Calculated properties

At the transition-state theory on HSE06-D3(BJ)//r2SCAN+rVV10 level, H2O adsorbed on a full inhibitor layer of 2,2,6,6-tetramethyl-3,5-heptanedione (enol) (bound by Hthd + OH* → C11H19O2* + H2O; 1.7 per nm²) on amorphous HfO₂ with 6.7 OH/nm² (in-plane cell area 1.19 nm²) (remark: r2SCAN+rVV10 missed its lab check on layers' densities and losses; one patch of a glass that a learned potential made) shows a Arrhenius activation energy of molecular desorption (250 °C) of 0.92 eV, a log10 of the rate constant of molecular desorption in s⁻¹ (150 °C) of 5.9, a log10 of the rate constant of molecular desorption in s⁻¹ (250 °C) of 8.0, a log10 of the rate constant of molecular desorption in s⁻¹ (350 °C) of 9.4 and a log10 of the rate constant of molecular desorption in s⁻¹ (450 °C) of 10.4. At the transition-state theory on ωB97M-V//r2SCAN+rVV10 level, bis(1-dimethylamino-2-propoxo)nickel adsorbed on amorphous SiO₂ with a methylated surface, used as a model of SiOCH, having 2.8 Si-CH₃ and 1.4 OH per square nanometer (in-plane cell area 1.45 nm²) (remark: not checked against measurements; one patch of a glass that a learned potential made; the slab may have a lower form) shows a Arrhenius activation energy of molecular desorption (250 °C) of 1.29 eV, a log10 of the rate constant of molecular desorption in s⁻¹ (150 °C) of 3.4, a log10 of the rate constant of molecular desorption in s⁻¹ (250 °C) of 6.4, a log10 of the rate constant of molecular desorption in s⁻¹ (350 °C) of 8.4 and a log10 of the rate constant of molecular desorption in s⁻¹ (450 °C) of 9.8.